Calculations on a Pd atom occupying an Al lattice site in aluminum nitride AlN (charge -1, spin 1, about Cs symmetry, nucleus: N with 4 Al at 1.90 to 1.91 Å, 3.04 Å from the atom with the most spin) with DD-PBE0 on HSE06 geometries yield a ¹⁴N isotropic hyperfine coupling constant of 4.25 MHz, a nitrogen-14 anisotropic hyperfine parameter (A∥ − a)/2 of 0.81 MHz, a ¹⁴N NQCC of 0.15 MHz and a net spin within the atom's Voronoi cell of 0.032 electrons.

Calculations on a C atom occupying a N lattice site paired with a C atom occupying a N lattice site in BN (space group F-43m) (charge +1, spin 1/2, about C2v symmetry, nucleus: N with 4 B at 1.51 to 1.59 Å, 2.74 Å from the atom with the most spin, mean of 4 alike) with PBEsol on HSE06 geometries yield a ¹⁴N isotropic hyperfine coupling constant of 0.53 MHz, a nitrogen-14 anisotropic hyperfine parameter (A∥ − a)/2 of 1.00 MHz, a ¹⁴N NQCC of 0.38 MHz and a net spin within the atom's Voronoi cell of 0.015 electrons.

Calculations on an O atom occupying a N lattice site paired with a Li atom occupying a Ga lattice site in gallium nitride GaN (charge +1, spin 1, about C1 symmetry, nucleus: N with 3 Ga at 1.90 to 1.92 Å and 1 Li at 1.94 Å, 3.35 Å from the atom with the most spin) with r2SCAN on HSE06 geometries (remark: in a test radical the isotropic part was over 25% off the all-electron value) yield a ¹⁴N isotropic hyperfine coupling constant of 5.66 MHz and a nitrogen-14 anisotropic hyperfine parameter (A∥ − a)/2 of 3.05 MHz.